{"compound": "trigonal LaNb₇O₁₉", "space_group": "P321, trigonal", "method": "r2SCAN meta-GGA", "number of electrons in occupied 5d states per La atom": 1.0, "normalized first moment of the occupied La 5d projected density of states about the VBM [eV]": -3.08, "number of electrons in occupied 4f states per La atom": 0.2, "normalized first moment of the occupied La 4f projected density of states about the VBM [eV]": -2.01, "number of electrons in occupied 4d states per Nb atom": 2.4, "normalized first moment of the occupied Nb 4d projected density of states about the VBM [eV]": -3.93}
{"compound": "tetragonal Ag₂Au₃", "space_group": "P4/m, tetragonal", "method": "r2SCAN meta-GGA", "number of electrons in occupied 4d states per Ag atom": 9.9, "Ag 4d-band center vs. E_F (occupied states) [eV]": -4.62, "number of electrons in occupied 5d states per Au atom": 9.8, "Au 5d-band center vs. E_F (occupied states) [eV]": -4.32}
{"compound": "triclinic Ag₄Mo₅O₁₇", "space_group": "P1̄, triclinic", "method": "r2SCAN meta-GGA", "number of electrons in occupied 4d states per Ag atom": 9.8, "normalized first moment of the occupied Ag 4d projected density of states about the VBM [eV]": -1.75, "number of electrons in occupied 4d states per Mo atom": 3.4, "normalized first moment of the occupied Mo 4d projected density of states about the VBM [eV]": -5.30, "number of electrons in occupied 2p states per O atom": 4.8, "normalized first moment of the occupied O 2p projected density of states about the VBM [eV]": -3.83}
{"compound": "triclinic C₁₅H₁₃ClN₄O₄", "space_group": "P1̄, triclinic", "method": "r2SCAN+rVV10", "number of electrons in occupied 2p states per C atom": 2.7, "normalized first moment of the occupied C 2p projected density of states about the VBM [eV]": -4.82, "number of electrons in occupied 1s states per H atom": 0.7, "normalized first moment of the occupied H 1s projected density of states about the VBM [eV]": -5.63, "number of electrons in occupied 2p states per O atom": 4.7, "normalized first moment of the occupied O 2p projected density of states about the VBM [eV]": -3.30}
{"compound": "monoclinic Br₆CsNpRb₂", "space_group": "P2₁/c, monoclinic", "method": "r2SCAN+U", "number of electrons in occupied 5p states per Cs atom": 6.0, "normalized first moment of the occupied Cs 5p projected density of states about the VBM [eV]": -7.99, "number of electrons in occupied 4p states per Rb atom": 6.0, "normalized first moment of the occupied Rb 4p projected density of states about the VBM [eV]": -10.61, "number of electrons in occupied 6d states per Np atom": 1.7, "number of electrons in occupied 5f states per Np atom": 4.2}
{"compound": "GdPtSb", "space_group": "F-43m", "method": "r2SCAN meta-GGA", "number of electrons in occupied 5s states per Sb atom": 1.6, "normalized first moment of the occupied Sb 5s projected density of states about the VBM [eV]": -10.00, "number of electrons in occupied 5p states per Sb atom": 3.6, "normalized first moment of the occupied Sb 5p projected density of states about the VBM [eV]": -3.29}
{"compound": "CsYbS2", "space_group": "P63/mmc", "method": "r2SCAN+rVV10", "number of electrons in occupied 5p states per Cs atom": 5.9, "Cs 5p-band center vs. E_F (occupied states) [eV]": -8.28, "number of electrons in occupied 5d states per Yb atom": 1.9, "number of electrons in occupied 4f states per Yb atom": 13.2, "Yb 4f-band center vs. E_F (occupied states) [eV]": -1.72, "number of electrons in occupied 3p states per S atom": 4.9}
{"compound": "tetragonal Fe₂MgRh₃", "space_group": "P4/mmm, tetragonal", "method": "r2SCAN meta-GGA", "number of electrons in occupied 3d states per Fe atom": 6.4, "Fe 3d-band center vs. E_F (occupied states) [eV]": -4.04, "number of electrons in occupied 4d states per Rh atom": 8.5, "Rh 4d-band center vs. E_F (occupied states) [eV]": -2.81}
{"compound": "rhombohedral Bi₃InNa₄S₈", "space_group": "R3̄m, rhombohedral", "method": "r2SCAN meta-GGA", "number of electrons in occupied 6s states per Bi atom": 2.0, "normalized first moment of the occupied Bi 6s projected density of states about the VBM [eV]": -9.53, "number of electrons in occupied 6p states per Bi atom": 2.1, "number of electrons in occupied 5s states per In atom": 0.9, "normalized first moment of the occupied In 5s projected density of states about the VBM [eV]": -5.73, "number of electrons in occupied 5p states per In atom": 1.5}
{"compound": "monoclinic FeNi", "space_group": "Cm, monoclinic", "method": "r2SCAN meta-GGA", "number of electrons in occupied 3d states per Fe atom": 6.7, "Fe 3d-band center vs. E_F (occupied states) [eV]": -3.07, "number of electrons in occupied 3d states per Ni atom": 8.8, "Ni 3d-band center vs. E_F (occupied states) [eV]": -2.40}
{"compound": "tetragonal HfIr₂Mg", "space_group": "P4/mmm, tetragonal", "method": "r2SCAN meta-GGA", "number of electrons in occupied 5d states per Hf atom": 3.1, "Hf 5d-band center vs. E_F (occupied states) [eV]": -3.72, "number of electrons in occupied 5d states per Ir atom": 8.2, "Ir 5d-band center vs. E_F (occupied states) [eV]": -3.21}
{"compound": "rhombohedral C₁₂H₁₈MoN₆O₃", "space_group": "R3̄, rhombohedral", "method": "r2SCAN+rVV10", "number of electrons in occupied 4d states per Mo atom": 3.5, "normalized first moment of the occupied Mo 4d projected density of states about the VBM [eV]": -3.25, "number of electrons in occupied 2p states per C atom": 2.8, "normalized first moment of the occupied C 2p projected density of states about the VBM [eV]": -4.89, "number of electrons in occupied 2p states per O atom": 4.7, "normalized first moment of the occupied O 2p projected density of states about the VBM [eV]": -1.60}
{"compound": "monoclinic BaFO₄Re", "space_group": "C2/m, monoclinic", "method": "r2SCAN meta-GGA", "number of electrons in occupied 2p states per F atom": 5.8, "normalized first moment of the occupied F 2p projected density of states about the VBM [eV]": -0.93}
{"compound": "tetragonal CoNiTi₂", "space_group": "P4/mmm, tetragonal", "method": "r2SCAN meta-GGA", "number of electrons in occupied 3d states per Ti atom": 2.9, "Ti 3d-band center vs. E_F (occupied states) [eV]": -2.35, "number of electrons in occupied 3d states per Co atom": 7.8, "Co 3d-band center vs. E_F (occupied states) [eV]": -2.73, "number of electrons in occupied 3d states per Ni atom": 8.8, "Ni 3d-band center vs. E_F (occupied states) [eV]": -2.59}
{"compound": "orthorhombic BaBiPdSn", "space_group": "Cmcm, orthorhombic", "method": "r2SCAN+rVV10", "number of electrons in occupied 5p states per Sn atom": 2.9, "Sn 5p-band center vs. E_F (occupied states) [eV]": -2.64, "number of electrons in occupied 6s states per Bi atom": 1.8, "Bi 6s-band center vs. E_F (occupied states) [eV]": -10.99, "number of electrons in occupied 6p states per Bi atom": 3.8, "Bi 6p-band center vs. E_F (occupied states) [eV]": -2.54}
{"compound": "orthorhombic C₂KNdO₆", "space_group": "Pmn2₁, orthorhombic", "method": "r2SCAN meta-GGA", "number of electrons in occupied 2p states per O atom": 4.7, "normalized first moment of the occupied O 2p projected density of states about the VBM [eV]": -3.04}